r2SCAN meta-GGA run on PPd2Pt4Y2 (space group No. 139) finished: unscreened plasma energy of free electrons = 4.48 eV, least unscreened plasma energy over polarisations = 2.82 eV, lowest plasmon = 11.42 eV, plasmonic quality −ε1/ε2 at 633 nm = 0.01, sunlight absorbed by an opaque piece = 42 %, daylight through a 10 nm film = 29 %
r2SCAN meta-GGA run on La2CoZnN (space group P4/mmm) finished: unscreened plasma energy of free electrons = 3.98 eV, least unscreened plasma energy over polarisations = 3.74 eV, lowest plasmon = 10.56 eV, plasmonic quality −ε1/ε2 at 633 nm = 0.21, sunlight absorbed by an opaque piece = 42 %, daylight through a 10 nm film = 29 %
r2SCAN meta-GGA run on CrMo2V (space group No. 216) finished: unscreened plasma energy of free electrons = 5.67 eV, lowest plasmon = 10.88 eV, sunlight absorbed by an opaque piece = 37 %, daylight through a 10 nm film = 13 %, mean interband ε2 from 800 to 2500 nm = 38
r2SCAN meta-GGA run on La2Rh4Bi3 (space group Cmce) finished: unscreened plasma energy of free electrons = 2.39 eV, least unscreened plasma energy over polarisations = 2.15 eV, lowest plasmon = 11.63 eV, sunlight absorbed by an opaque piece = 46 %, daylight through a 10 nm film = 26 %, width of hyperbolic range = 0.00 eV
r2SCAN meta-GGA run on nickel titanium (space group No. 147) finished: unscreened plasma energy of free electrons = 2.10 eV, sunlight absorbed by an opaque piece = 42 %, daylight through a 10 nm film = 29 %, mean interband ε2 from 800 to 2500 nm = 50
r2SCAN meta-GGA run on La2Au2Al3 (space group C2/m) finished: unscreened plasma energy of free electrons = 3.59 eV, least unscreened plasma energy over polarisations = 3.29 eV, lowest plasmon = 13.31 eV, plasmonic quality −ε1/ε2 at 633 nm = 0.30, sunlight absorbed by an opaque piece = 38 %, daylight through a 10 nm film = 26 %
r2SCAN meta-GGA run on Sc4SeS3 (space group Cmmm) finished: unscreened plasma energy of free electrons = 4.04 eV, least unscreened plasma energy over polarisations = 3.32 eV, lowest plasmon = 2.74 eV, width of clear window above plasmon = 0.00 eV, plasmonic quality −ε1/ε2 at 633 nm = 1.2, sunlight absorbed by an opaque piece = 38 %
r2SCAN meta-GGA run on NiRh5Ta6 (space group No. 71) finished: unscreened plasma energy of free electrons = 6.18 eV, least unscreened plasma energy over polarisations = 5.92 eV, lowest plasmon = 14.57 eV, sunlight absorbed by an opaque piece = 35 %, daylight through a 10 nm film = 15 %, width of hyperbolic range = 0.00 eV
r2SCAN meta-GGA run on Mg4NiPt5 (space group P4/mmm) finished: unscreened plasma energy of free electrons = 6.13 eV, least unscreened plasma energy over polarisations = 5.55 eV, plasmonic quality −ε1/ε2 at 633 nm = 0.50, sunlight absorbed by an opaque piece = 33 %, daylight through a 10 nm film = 26 %, width of hyperbolic range = 0.00 eV
r2SCAN meta-GGA run on As5Cu4Sc2 (space group No. 139) finished: unscreened plasma energy of free electrons = 4.15 eV, least unscreened plasma energy over polarisations = 1.93 eV, lowest plasmon = 17.66 eV, plasmonic quality −ε1/ε2 at 633 nm = 0.18, sunlight absorbed by an opaque piece = 42 %, daylight through a 10 nm film = 31 %
r2SCAN meta-GGA run on BHf2Ir6 (space group No. 225) finished: unscreened plasma energy of free electrons = 4.37 eV, sunlight absorbed by an opaque piece = 49 %, daylight through a 10 nm film = 22 %, mean interband ε2 from 800 to 2500 nm = 20
r2SCAN meta-GGA run on Ir3Ti4W (space group No. 123) finished: unscreened plasma energy of free electrons = 4.19 eV, least unscreened plasma energy over polarisations = 2.21 eV, lowest plasmon = 13.16 eV, sunlight absorbed by an opaque piece = 40 %, daylight through a 10 nm film = 19 %, width of hyperbolic range = 0.00 eV
r2SCAN meta-GGA run on Pd8Au2Al (space group C2/m) finished: unscreened plasma energy of free electrons = 4.27 eV, least unscreened plasma energy over polarisations = 3.73 eV, plasmonic quality −ε1/ε2 at 633 nm = 0.56, sunlight absorbed by an opaque piece = 32 %, daylight through a 10 nm film = 25 %, width of hyperbolic range = 0.00 eV
r2SCAN meta-GGA run on NiRh4Ga5 (space group P4/mmm) finished: unscreened plasma energy of free electrons = 4.71 eV, least unscreened plasma energy over polarisations = 3.90 eV, lowest plasmon = 19.11 eV, sunlight absorbed by an opaque piece = 45 %, daylight through a 10 nm film = 30 %, width of hyperbolic range = 0.00 eV
r2SCAN meta-GGA run on Ga4Sr3Zn7 (space group No. 12) finished: unscreened plasma energy of free electrons = 4.19 eV, least unscreened plasma energy over polarisations = 3.83 eV, lowest plasmon = 11.94 eV, plasmonic quality −ε1/ε2 at 633 nm = 0.45, sunlight absorbed by an opaque piece = 34 %, daylight through a 10 nm film = 20 %
r2SCAN meta-GGA run on NiTiV (space group No. 129) finished: unscreened plasma energy of free electrons = 3.44 eV, least unscreened plasma energy over polarisations = 3.09 eV, lowest plasmon = 15.39 eV, sunlight absorbed by an opaque piece = 41 %, daylight through a 10 nm film = 19 %, width of hyperbolic range = 0.00 eV
r2SCAN meta-GGA run on CuIr4Y5 (space group No. 123) finished: unscreened plasma energy of free electrons = 3.76 eV, lowest plasmon = 11.20 eV, plasmonic quality −ε1/ε2 at 633 nm = 0.98, sunlight absorbed by an opaque piece = 37 %, daylight through a 10 nm film = 47 %, width of hyperbolic range = 0.00 eV
r2SCAN meta-GGA run on GaLi4Mg (space group No. 191) finished: unscreened plasma energy of free electrons = 5.41 eV, least unscreened plasma energy over polarisations = 4.97 eV, lowest plasmon = 2.98 eV, width of clear window above plasmon = 0.00 eV, plasmonic quality −ε1/ε2 at 633 nm = 1.1, sunlight absorbed by an opaque piece = 31 %
r2SCAN meta-GGA run on Ni2AuSn4 (space group R-3m) finished: unscreened plasma energy of free electrons = 5.81 eV, least unscreened plasma energy over polarisations = 4.21 eV, lowest plasmon = 14.59 eV, plasmonic quality −ε1/ε2 at 633 nm = 0.09, sunlight absorbed by an opaque piece = 35 %, daylight through a 10 nm film = 16 %
r2SCAN meta-GGA run on yttrium monosilicide (space group No. 63) finished: unscreened plasma energy of free electrons = 3.24 eV, least unscreened plasma energy over polarisations = 2.59 eV, lowest plasmon = 14.98 eV, sunlight absorbed by an opaque piece = 52 %, daylight through a 10 nm film = 31 %, width of hyperbolic range = 0.00 eV
r2SCAN meta-GGA run on CuMn3Ti4 (space group No. 47) finished: unscreened plasma energy of free electrons = 4.44 eV, least unscreened plasma energy over polarisations = 3.82 eV, lowest plasmon = 15.32 eV, plasmonic quality −ε1/ε2 at 633 nm = 0.01, sunlight absorbed by an opaque piece = 42 %, daylight through a 10 nm film = 33 %
r2SCAN+rVV10 run on As3Ge2TeY6 (space group No. 12) finished: unscreened plasma energy of free electrons = 2.54 eV, least unscreened plasma energy over polarisations = 2.06 eV, lowest plasmon = 15.94 eV, sunlight absorbed by an opaque piece = 60 %, daylight through a 10 nm film = 47 %, width of hyperbolic range = 0.00 eV
r2SCAN meta-GGA run on AgPRu (space group No. 129) finished: unscreened plasma energy of free electrons = 3.31 eV, least unscreened plasma energy over polarisations = 2.49 eV, lowest plasmon = 19.70 eV, sunlight absorbed by an opaque piece = 53 %, daylight through a 10 nm film = 16 %, width of hyperbolic range = 0.04 eV
r2SCAN meta-GGA run on AlAuPdZr (space group No. 186) finished: unscreened plasma energy of free electrons = 3.20 eV, least unscreened plasma energy over polarisations = 2.44 eV, lowest plasmon = 13.80 eV, sunlight absorbed by an opaque piece = 51 %, daylight through a 10 nm film = 23 %, width of hyperbolic range = 0.00 eV